Simulation summary

## Ba3Sc4O9 (R-3), (01-12) surface, ending in half a plane of BaO over O, from the bulk band edges
hybrid DFT (HSE06) results
electron affinity (EA): -0.08 eV

## orthorhombic MnGaSe₃(001) (Pnma), terminated by Se over Se and Mn
DFT (r2SCAN) results
sphere-integrated magnetic moment of the topmost manganese atoms: 3.93 μ_B

## rhombohedral Sn₃TeSe₈ (R3̄m), selenium self-interstitial, in the growth that favours it most
r²SCAN+rVV10 with HSE06 band edges results
defect formation energy at mid-gap: 1.08 eV

## monoclinic CuAlSeS(111̄) (Cc), terminated by S over Al, from the bulk band edges
DFT (r2SCAN) results
electron affinity (EA): 3.55 eV